Simulation summary

Formula & Space group & Method & Density of states within about 0.4 eV of the Fermi level [states/eV per atom] \\
\hline
Hf2Ga2Al & P4/mbm & MS-PBEl & 0.440 \\